Computed values

With rev-vdW-DF2, we obtain for the NO adlayer on the Si-terminated C54 TiSi2(111) surface (surface cell area 1.36 nm²) (remark: not checked against measurements; the surface itself rearranges; at best metastable in rev-vdW-DF2; lies above a mixture of thinner and denser layers in rev-vdW-DF2) an adsorption energy per adsorbate averaged over the adlayer, 7.3 per square nanometre, negative if bound of -2.24 eV.

With r²SCAN, we obtain for Hf0.5Zr0.5O2 doped with 12.5% W (cation-site basis) in the polar orthorhombic Pca2_1 phase, with 6.25% cation vacancies (cation-site basis) as charge compensation (0 GPa, one Zr14Hf12W4O64 quasirandom supercell, spatially uniform +P to −P switching, cross-plane oxygen motion through Pbcm) (remark: not checked against measurements; the polar phase is strongly distorted) a transition-state energy for polarization switching, relative to the initial polar state of 179.8 meV per formula unit, an energy difference between the reversed and initial states at fixed dopant positions of 7.0 meV per formula unit and a switched charge density along c divided by two (P_s) of 86.2 μC cm⁻².

Calculations on an O atom (bonded to 2 In and 2 Zn; 2.76 Å from the defect) at an O vacancy holding two H (charge +2; as one H on metal and a hydroxyl; the missing O was bonded to 1 In, 1 Ga and 1 Zn; nearest metals Zn at 1.7 Å, Ga at 2.0 Å, In at 2.8 Å, Zn at 3.3 Å and Zn at 3.3 Å) in amorphous In-Ga-Zn oxide (In:Ga:Zn = 5:1:6) with LAK on r2SCAN geometries (remark: such values missed their lab check; a learned potential made the glass) yield a ¹⁷O quadrupolar coupling constant C_Q of 1.85 MHz.

With RPBE//r2SCAN+rVV10, we obtain for an inhibitor layer of phenylphosphonic acid (bound by PhPO3H2 → PC6H6O3* + ½ H2) on clean Mo(110) (1.54 nm² supercell) (remark: r2SCAN+rVV10 missed its lab check on layers' densities and losses) an incremental reaction energy per molecule from 0 to 0.7 molecules per nm² of -2.52 eV, an incremental reaction energy per molecule from 0.7 to 1.3 molecules per nm² of -2.26 eV, an incremental reaction energy per molecule from 1.3 to 2 molecules per nm² of -2.45 eV and an incremental reaction energy per molecule from 2 to 2.6 molecules per nm² of 1.08 eV.

With ωB97M-V/SMD//B3LYP-D4, we obtain for the aqueous cleavage of the Hf-O bond of Hf(OH)3-OAl(OH)2(H2O) (a cluster model of doped or mixed HfO2) by F⁻ (3 added explicit waters, c(etchant) = 1 mol/L, via initial addition of the new group to the metal) (remark: this method missed its lab check; includes the metal's uptake of water; the metal may hold too few waters; forms with a further bridge, which can be much lower, were left out) a ΔG(separated reactants → reactant complex) at 25 °C of -70.0 kJ/mol, a Gibbs energy of activation Δ‡G for TS1 measured from the isolated reactants (formation of the Hf-F bond, 25 °C) of -31.4 kJ/mol, a Gibbs energy with respect to the infinitely separated reactants of the intermediate with the bond intact and a new group other than water coordinated to the metal at 25 °C of -100.1 kJ/mol, a Gibbs energy at 25 °C of the second transition state, where the hafnium–oxygen bond breaks, referenced to infinitely separated reactants of -43.1 kJ/mol and a Gibbs free energy of the product complex relative to the separated reactants at 25 °C of -88.0 kJ/mol.

With one-shot HSE06 on r2SCAN+rVV10 orbitals and geometries, we obtain for a free-standing (011) slab of monoclinic (P21/c) HfO2 with 8 cation layers (2×1 in-plane supercell, unpassivated) (remark: not checked against measurements) an E_surf (mean of both faces) of 1.6 J/m2 and an energy above the bulk monoclinic (P21/c) polymorph of 469.3 meV per cation.

With ωB97M-V//ωB97X-D3(BJ), we obtain for the gas-phase dissociation BH3(OH2)⁻ (in loosely held pieces) → BH2(OH2) + H⁻ (remark: not checked against measurements; the ion is at best metastable; a dipole-bound anion wouldn't show in this basis) an energy of dissociation at 0 K of 3.63 eV.

With rev-vdW-DF2//r2SCAN+rVV10, we obtain for the reaction C5H9O2* + H* → C4H10 + CO2* at a full inhibitor layer of pivalic acid (bound by tBuCOOH + NH2* → C5H9O2* + NH3; 3.4 per nm²) on amorphous Si3N4 with 4.3×10¹⁴ cm⁻² NH2 and 4.3×10¹⁴ cm⁻² NH (1.16 nm² supercell) (remark: r2SCAN+rVV10 missed its lab check on layers' densities and losses; a higher saddle may lie on the way; an unconfirmed saddle; its edge-sharing tetrahedra may be unusually reactive; one patch of a glass that a learned potential made; the product isn't quite the equation's; the saddle may be that of another motion; the slab has a lower form) a reaction barrier of 4.12 eV.

Calculations on the gas-phase reaction Zr(CH3)2Cp2 → Zr(CH2)Cp2 + CH4 with r2SCAN+rVV10//PBE0-D3(BJ) (remark: the same calculation in ωB97M-V missed its lab check on main-group barriers; the saddle lies below the separated products) yield a ΔH‡(298 K), single step of 149.5 kJ/mol.

Calculations on a free-standing (101) slab of tetragonal (P42/nmc) Hf0.5Zr0.5O2 with 6 cation layers (indexed on a 3.6 × 3.6 × 5.2 Å cell, Hf and Zr in alternate planes, bare, doped with 1 Ti for Hf per 45 Å² cell, dopants in the outermost cation layer) with one-shot HSE06 on r2SCAN+rVV10 orbitals and geometries (remark: the same calculation in r2SCAN+rVV10 missed its lab check; the doped film is only metastable) yield a Ti seg. energy vs. mid-film position (favorable when negative) of -0.153 eV per Ti.

With ωB97X-D3(BJ), we obtain for gaseous LaI2⁻ (singlet, anion of: lanthanum diiodide) a zero point energy (ZPE) of 0.022 eV.

Calculations on the three-step Ru(CO)5/SiCl4/H2 thermal ALD process for RuSi on Ru/Si-terminated RuSi(110) (CsCl structure) (doses: 10 Pa for 2 s then 100 Pa for 10 s then 100 Pa for 10 s, with 5 s purges) with a mean-field microkinetic model on r2SCAN+rVV10//rev-vdW-DF2 (worse than guessing on published processes) (remark: this model missed its lab check; growth from the precursor alone may be false; the model has no sink for the precursor's carbon, so any that stays limits growth; unlimited, CVD-like growth from an endless supply of gas, off the film's composition, with solid C favoured; not yet steady) yield a net Ru gain per ALD cycle at a substrate temperature of 100 °C of 0.34 atoms/nm² and a net Si gain per ALD cycle at a substrate temperature of 100 °C of 0.032 atoms/nm².